DFT results

rhombohedral NaSiB3 (R-3m, No. 166) by DFT (r2SCAN) → ρ 2.35 g/cm3, decomposition energy (negative if stable) -63 meV/atom, crystal binding energy relative to isolated atoms 5.02 eV per atom
sphene (calcium titanosilicate) (C2/c, No. 15) by r2SCAN+U → ΔHf -3.4 eV per atom; vs expt.: CaTiSiO5 (P21/c): formation enthalpy -2601.4 kJ/mol, or -3.3702 eV/atom (298.15 K)
monoclinic KCrBr3 (P2_1/c, No. 14) by DFT (r2SCAN) → ρ 3.76 g/cm3, decomposition energy (negative if stable) -13 meV/atom, crystal binding energy relative to isolated atoms 3.08 eV per atom
tetragonal TiCo2Si2 (I4/mmm, No. 139) by DFT (r2SCAN) → G-modulus 103 GPa, Young's modulus of elasticity 264 GPa
monoclinic La3Fe2O10 (C2/m, No. 12) by DFT (PBE) → largest local moment 2.06 μ_B, saturation magnetisation μ_0M_s 0.00 T, abs((N_↑ − N_↓)/(N_↑ + N_↓)) at EF 0.0 %, energy of the lowest non-ferromagnetic order relative to the ferromagnetic state -3 meV per magnetic atom
orthorhombic Li2MnSe2 (Fdd2, No. 43) by r2SCAN+rVV10 → ρ 3.61 g/cm3, decomposition energy (negative if stable) 37 meV/atom, crystal binding energy relative to isolated atoms 3.61 eV per atom
orthorhombic Y12Cu5Ga2 (Imm2, No. 44) by DFT (r2SCAN) → net spin moment 0.0 μ_B/atom
monoclinic LiOsO4 (C2/m, No. 12) by DFT (r2SCAN) → ρ 6.66 g/cm3, decomposition energy (negative if stable) 69 meV/atom, crystal binding energy relative to isolated atoms 4.82 eV per atom
monoclinic TlAl3Te5 (Cc, No. 9) by DFT (r2SCAN) → net spin moment 0.0 μ_B/atom
antifluorite dirubidium telluride (Fm-3m, No. 225) by r2SCAN+rVV10 → ρ 3.26 g/cm3, crystal binding energy relative to isolated atoms 2.58 eV per atom; vs expt.: Rb2Te (phase not stated): density 3.62 g/cm³ (pycnometric)
orthorhombic Ba3Rh9Zn2In4 (Cmmm, No. 65) by DFT (r2SCAN) → net spin moment 0.0 μ_B/atom
hexagonal BaRh3Pb5 (P6/mmm, No. 191) by DFT (r2SCAN) → bulk modulus B0 43 GPa